Compound; System; Method; Remark; ⁷¹Ga quadrupole coupling C_Q (eQV_zz/h) [MHz]
a-InGaZnO4 (cooling rate 3 K/ps); Ga atom (bonded to 5 O at 1.89 to 1.99 Å), defect-free, quenched sample 8; r2SCAN with semicore states; "such values missed their lab check; a learned potential made the glass"; 4.1